We ran r²SCAN ΔSCF on r²SCAN+rVV10 geometries on a C atom (in a molecule with no bond to the surface; bonded to 2 O and C) of intact adsorbed CF3COOH on amorphous SiO2 bearing 4.1 OH groups per square nanometer (surface coverage 0.69 nm⁻²) (remark: not checked against measurements; one small patch, and a learned potential made the glass; the surface is metastable, as it has a lower form) and found that its core-level C 1s binding-energy shift (relative to C bonded to 2 O and C in gaseous CF3COOH) is -0.68 eV, its initial-state part of the C 1s shift (relative to C bonded to 2 O and C in gaseous CF3COOH) is 0.33 eV and its final-state (screening) part of the C 1s shift (relative to C bonded to 2 O and C in gaseous CF3COOH) is -1.01 eV.
When a C atom (bonded to H and 2 C; one of 4 alike) of intact adsorbed benzotriazole on clean α-Al2O3(0001) slab (surface coverage 0.73 nm⁻²) is calculated with PBEsol ΔSCF on r²SCAN+rVV10 geometries (remark: not checked against measurements; less sure, as electrons probably drifted into a level that the hole pulls down), the core-level C 1s binding-energy shift (relative to C bonded to H and 2 C in gaseous benzotriazole, 1.38 and 1.41 Å from its heavy neighbours) is -0.44 eV.
When a C atom (bonded to O and Ru, and to 3 Ru of the surface; one of 2 alike) of intact adsorbed RuCpEt(CO)2 on bare Ru(0001) surface (surface coverage 0.99 nm⁻²) is calculated with PBEsol ΔSCF on r²SCAN+rVV10 geometries (remark: not checked against measurements; at best metastable, as a reacted form is lower), the core-level C 1s binding-energy shift (relative to C bonded to O and Ru in gaseous RuCpEt(CO)2, after adding the adsorbate-free surface's work function) is -1.98 eV.
When a C atom (in C6H15O3Si; bonded to 3 H and C; 2.7 Å above the adsorbate-free surface's top heavy atom) of reacted Si(OEt)4 (split into C6H15O3Si (on Ir and O) and C2H5O (on Ir)) on O-covered Ir(111) (0.25 ML, fcc sites, 2×2) (surface coverage 0.98 nm⁻²) is calculated with PBEsol ΔSCF on r²SCAN+rVV10 geometries (remark: not checked against measurements; other products may be lower), the core-level C 1s binding-energy shift (relative to C bonded to 3 H and C in gaseous Si(OEt)4, after adding the adsorbate-free surface's work function) is -0.54 eV.
We ran RPBE ΔSCF on r²SCAN+rVV10 geometries on a C atom (bonded to H and 2 C, and to Mo of the surface; C-C 1.43 to 1.46 Å, C-surface Mo 2.25 Å; one of 2 alike) of intact adsorbed benzotriazole on bare Mo(110) surface (surface coverage 0.89 nm⁻²) (remark: not checked against measurements) and found that its core-level C 1s binding-energy shift (relative to C bonded to H and 2 C in gaseous benzotriazole, 1.38 and 1.41 Å from its heavy neighbours, after adding the adsorbate-free surface's work function) is -1.77 eV.
When a C atom (in C3H10NSi; bonded to 3 H and Si; one of 3 alike) of reacted SiMe3(NHSiMe3) (split into C3H9Si (on O) and C3H10NSi (on Hf)) on clean monoclinic HfO2(-111) surface (surface coverage 0.76 nm⁻²) is calculated with PBEsol ΔSCF on r²SCAN+rVV10 geometries (remark: not checked against measurements; other products may be lower), the core-level C 1s binding-energy shift (relative to C bonded to 3 H and Si in gaseous SiMe3(NHSiMe3)) is -0.50 eV.
We ran r²SCAN ΔSCF on r²SCAN+rVV10 geometries on a C atom (bonded to H, 2 C and Co; one of 5 alike) of intact adsorbed CoCp(CO)2 on CoSi2(111) without adsorbates, its outer trilayer consisting of one Co plane between two Si planes (surface coverage 0.91 nm⁻²) (remark: not checked against measurements; partly dissociated, with a bond stretched by over 18%) and found that its core-level C 1s binding-energy shift (relative to C bonded to H, 2 C and Co in gaseous CoCp(CO)2, after adding the adsorbate-free surface's work function) is -0.84 eV, its initial-state part of the C 1s shift (relative to C bonded to H, 2 C and Co in gaseous CoCp(CO)2, after adding the adsorbate-free surface's work function) is 1.34 eV and its final-state (screening) part of the C 1s shift (relative to C bonded to H, 2 C and Co in gaseous CoCp(CO)2, after adding the adsorbate-free surface's work function) is -2.18 eV.
We ran HSE06 ΔSCF on r²SCAN+rVV10 geometries on a C atom (bonded to 3 H and Zn, and to Zn of the surface) of intact adsorbed ZnMe2 on bare, unpassivated amorphous InGaZnO4 (surface coverage 0.86 nm⁻²) (remark: not checked against measurements; one small patch, and a learned potential made the glass; at best metastable, as a reacted form is lower) and found that its core-level C 1s binding-energy shift (relative to C bonded to 3 H and Zn in gaseous ZnMe2) is 0.78 eV.
We ran PBEsol ΔSCF on r²SCAN+rVV10 geometries on a C atom (bonded to H, 2 C and Hf; one of 5 alike) of intact adsorbed HfCp(NMe2)3 on bare Si(100), with buckled dimers (p(2×2)) (coverage 0.85 per nm²) (remark: not checked against measurements; partly dissociated, with a bond stretched by over 18%; less sure, as electrons probably drifted into a level that the hole pulls down) and found that its core-level C 1s binding-energy shift (relative to C bonded to H, 2 C and Hf in gaseous HfCp(NMe2)3) is 0.35 eV.
When a C atom (in CH3In; bonded to 3 H and In) of reacted InMe3 (split into CH3In (on Ta) and 2 × CH3 (on Ta)) on bare cubic TaN(100), distorted (coverage 0.65 per nm²) is calculated with RPBE ΔSCF on r²SCAN+rVV10 geometries (remark: not checked against measurements; the thin slab distorts; the surface is metastable, as it has a lower form; the slab is probably too thin, so it may be 0.4 eV off; other products may be lower; the hole is probably overscreened in this small cell; a charge-transfer final state, so the main line may lie higher), the core-level C 1s binding-energy shift (relative to C bonded to 3 H and In in gaseous InMe3, after adding the adsorbate-free surface's work function) is -1.62 eV.
We ran RPBE ΔSCF on r²SCAN+rVV10 geometries on a C atom (bonded to 3 H and Si; one of 3 alike) of intact adsorbed SiMe3Cl on bare TiN (100) substrate (surface coverage 0.86 nm⁻²) (remark: not checked against measurements; at best metastable, as a reacted form is lower; the hole is probably overscreened in this small cell) and found that its core-level C 1s binding-energy shift (relative to C bonded to 3 H and Si in gaseous SiMe3Cl, after adding the adsorbate-free surface's work function) is -1.74 eV.